r2SCAN gives the (010) surface plane of Ni3AgSn3 (Cm, monoclinic) (10.2 Å film) a density of states within about 0.2 eV of the Fermi level of 0.631 states/eV per atom.
r2SCAN gives Ba2CaBiO6 (R-3) a density of states within about 0.2 eV of the Fermi level of 0.915 states/eV per atom.
r2SCAN+rVV10 predicts that the (110) surface of YTi2Co3 (P4/mmm) (4.2 Å film) has a density of states within about 0.2 eV of the Fermi level of 0.961 states/eV per atom.
PBEsol gives RhAg3Zn4 (P4/mmm, tetragonal) a density of states within about 0.2 eV of the Fermi level of 0.252 states/eV per atom.
AM05 gives BaCaCu2Si2 (P-3m1, trigonal) a density of states within about 0.2 eV of the Fermi level of 0.737 states/eV per atom, a shear modulus (Hill average) of 29.13 GPa, a Young's modulus (Hill average) of 75.37 GPa, an elastic constant C11 of 117.1 GPa, an elastic constant C12 of 51.25 GPa and an elastic constant C13 of 46.32 GPa.
r2SCAN gives the (100) surface plane of Sc2Si3 (Fdd2, orthorhombic) (9.0 Å film) a density of states within about 0.2 eV of the Fermi level of 0.523 states/eV per atom.
SOGGA predicts that the (10-10) surface plane of AlTiSiN (P63mc, hexagonal) (12.3 Å film) (remark: doubtful: the cells may differ in a second way, such as a distortion that only some of them made, so their differences needn't come from the stated change) has a density of states within about 0.2 eV of the Fermi level of 0.549 states/eV per atom.
HSE06 predicts that a (100) slab of Zr2Ge (about 10 Å thick, with Ti for the outermost Zr) has a density of states within about 0.2 eV of the Fermi level of 0.590 states/eV per atom, a spin polarisation near the Fermi level of 4.32 % and a largest spin moment on one atom of 1.402 μB.
AM05 gives RuCoGaGe (F-43m, cubic) a density of states within about 0.2 eV of the Fermi level of 0.472 states/eV per atom and a mean Fermi velocity of 2.677 10⁵ m/s.
r2SCAN predicts that the (100) surface plane of CrIr (Pmma, orthorhombic) (12.5 Å film) has a density of states within about 0.2 eV of the Fermi level of 0.827 states/eV per atom.
r2SCAN gives the (001) surface plane of ScPtAl (Pnma, orthorhombic) (3.8 Å film) a density of states within about 0.2 eV of the Fermi level of 0.678 states/eV per atom.
r2SCAN+rVV10+SOC predicts that the (110) surface of CaScAu4 (P4/mmm) (10.1 Å film) has a density of states within about 0.2 eV of the Fermi level of 0.539 states/eV per atom.
r2SCAN predicts that ScHfSn (P4/nmm, tetragonal) has a density of states within about 0.2 eV of the Fermi level of 0.571 states/eV per atom.
r2SCAN+rVV10 gives the (100) surface of Ru2Ir3Co2 (C2/m) (8.7 Å film) a density of states within about 0.2 eV of the Fermi level of 1.115 states/eV per atom, a spin polarisation near the Fermi level of -17.61 % and a largest spin moment on one atom of 2.048 μB.
HISS gives the (001) surface plane of Pd8AuIn2 (Immm, orthorhombic) (6.0 Å film) a density of states within about 0.2 eV of the Fermi level of 0.295 states/eV per atom.
HSE06 predicts that the (11-20) surface plane of YHfPt4Ga2 (P-6m2, hexagonal) (8.6 Å film) has a density of states within about 0.2 eV of the Fermi level of 0.471 states/eV per atom.